First-principles data

HSE run on Li2RbH3 in I4/mmm finished: calculated band gap = 3.76 eV
r²SCAN run on Mn2Zr3S8 in C2/m finished: shear modulus = 28.0 GPa, Young's modulus = 72.4 GPa, Poisson ratio = 0.29, density = 3.76 g/cm³, hydrostatic bulk modulus = 54.1 GPa, universal anisotropy index = 1.1
r²SCAN run on ZnIr4La2Ge3 in P-4m2 finished: plasma frequency = 3.55 eV, rms Fermi velocity = 3.84 ×10⁵ m/s, resistivity times mean free path = 16.6 ×10⁻¹⁶ Ω m², lowest plasma frequency = 2.81 eV, highest plasma frequency = 3.87 eV, resistivity times mean free path along best axis = 15.0 ×10⁻¹⁶ Ω m²
r2SCAN+U run on Rh2NiO4 in I41/amd finished: mean Bader basin volume (Ni) = 11.6 Å³, mean Bader basin volume (Rh) = 11.5 Å³, mean Bader basin volume (O) = 10.7 Å³
r2SCAN+rVV10 run on K3GeSe3 in C2/m finished: shear modulus = 12.6 GPa, Young's modulus = 31.6 GPa, Poisson ratio = 0.25, density = 3.29 g/cm³, hydrostatic bulk modulus = 21.1 GPa, universal anisotropy index = 0.63; vs experiment: K3GeSe3 (phase not stated): density = 3.21 g/cm³ (single crystal, calculated from X-ray cell)
r²SCAN run on NiTiB in Cmcm finished: quadrupole coupling size (Ni) = 17.2 MHz, highest NQR line (Ni) = 8.58 MHz, field gradient Vzz (B) = -0.25 ×10²¹ V/m², field gradient's asymmetry (B) = 0.90, quadrupole coupling size (B) = 0.241 MHz, highest NQR line (B) = 0.136 MHz
r²SCAN run on Rh2ZrMg in P4/mmm finished: reflectance (450 nm) = 50 %, reflectance (550 nm) = 51 %, reflectance (633 nm) = 53 %, reflectance (650 nm) = 55 %
r2SCAN+rVV10 run on Y2P in R-3m finished: mean Bader charge (Y) = 1.11 e, mean Bader charge (P) = -2.22 e
r²SCAN run on Ag5F2 in C2/m finished: reflectance (450 nm) = 33 %, reflectance (550 nm) = 39 %, reflectance (633 nm) = 49 %, reflectance (650 nm) = 51 %
r²SCAN run on Ru2CoHfC in P4/mmm finished: wavelength (dip in reflectance) = 610 nm, reflectance (dip in reflectance) = 48 %
r2SCAN+rVV10 run on C12H8F3N3O in P-1 finished: field gradient Vzz (O) = -15.6 ×10²¹ V/m², field gradient's asymmetry (O) = 0.17, quadrupole coupling size (O) = 9.65 MHz, highest NQR line (O) = 2.88 MHz
r2SCAN+U run on PtCoPr2O6 in P21/c finished: mean Bader charge (Pr) = 2.23 e, mean Bader charge (Co) = 1.41 e, mean Bader charge (Pt) = 1.50 e, mean Bader charge (O) = -1.23 e